r²SCAN gives Fe₂Rh₅Zn (space group #139) a mean Bader effective charge QB of Fe of 0.66 e, a mean Bader effective charge QB of Rh of -0.37 e and a mean Bader effective charge QB of Zn of 0.51 e.

r²SCAN gives LaCu₂GeP (space group #129) a mean Bader effective charge QB of La of 1.58 e, a mean Bader effective charge QB of Cu of -0.03 e, a mean Bader effective charge QB of Ge of -0.41 e and a mean Bader effective charge QB of P of -1.11 e.

r²SCAN predicts that Ca3Ni8Au (space group R3m) has a mean Bader effective charge QB of Ca of 1.27 e, a mean Bader effective charge QB of Ni of -0.39 e and a mean Bader effective charge QB of Au of -0.67 e.

r²SCAN gives Ba₃ScIrO₆ (space group #167) a mean Bader effective charge QB of Ba of 1.53 e, a mean Bader effective charge QB of Sc of 2.00 e, a mean Bader effective charge QB of Ir of 1.25 e and a mean Bader effective charge QB of O of -1.31 e.

r²SCAN gives TiPd₃Al (space group #63) a mean Bader effective charge QB of Ti of 1.55 e, a mean Bader effective charge QB of Pd of -1.09 e and a mean Bader effective charge QB of Al of 1.71 e.

r²SCAN gives Mg5Ga (space group P-6m2) a mean Bader effective charge QB of Ga of -1.86 e.

r²SCAN predicts that Zr₈Ga₂C₃N₃ (space group #164) has a mean Bader effective charge QB of Zr of 1.80 e, a mean Bader effective charge QB of Ga of -1.11 e, a mean Bader effective charge QB of C of -2.08 e and a mean Bader effective charge QB of N of -1.97 e.

r²SCAN predicts that La₂YSn₇ (space group #65) has a mean Bader effective charge QB of La of 1.39 e, a mean Bader effective charge QB of Y of 1.49 e and a mean Bader effective charge QB of Sn of -0.61 e.

r²SCAN gives ScHf₂ZrAs₄ (space group #10) a mean Bader effective charge QB of Sc of 1.62 e, a mean Bader effective charge QB of Hf of 1.76 e, a mean Bader effective charge QB of Zr of 1.68 e and a mean Bader effective charge QB of As of -1.70 e.

r²SCAN predicts that Ba8AlSn2 (space group C2/m) has a mean Bader effective charge QB of Ba of 0.87 e, a mean Bader effective charge QB of Al of -2.42 e and a mean Bader effective charge QB of Sn of -2.26 e.

r²SCAN gives FeNiRh₂Pt (space group #11) a mean Bader effective charge QB of Fe of 0.69 e, a mean Bader effective charge QB of Ni of 0.22 e, a mean Bader effective charge QB of Rh of -0.22 e and a mean Bader effective charge QB of Pt of -0.48 e.

r²SCAN gives KLi₂Au₂As₂ (space group #166) a mean Bader effective charge QB of K of 0.80 e, a mean Bader effective charge QB of Li of 0.87 e, a mean Bader effective charge QB of Au of -0.64 e and a mean Bader effective charge QB of As of -0.63 e.

r²SCAN+rVV10 gives NaAg₂RhCl₈ (space group #2) a mean Bader effective charge QB of Na of 0.88 e, a mean Bader effective charge QB of Ag of 0.82 e, a mean Bader effective charge QB of Rh of 1.03 e and a mean Bader effective charge QB of Cl of -0.44 e.

r²SCAN gives PdV₃S₆ (space group #2) a mean Bader effective charge QB of Pd of 0.50 e, a mean Bader effective charge QB of V of 1.54 e and a mean Bader effective charge QB of S of -0.85 e.

r²SCAN predicts that PrNi (space group Cmcm) has a mean Bader effective charge QB of Pr of 1.18 e and a mean Bader effective charge QB of Ni of -1.18 e.

r²SCAN gives La2Ir2Al3 (space group C2/m) a mean Bader effective charge QB of La of 1.36 e, a mean Bader effective charge QB of Ir of -3.38 e and a mean Bader effective charge QB of Al of 1.35 e.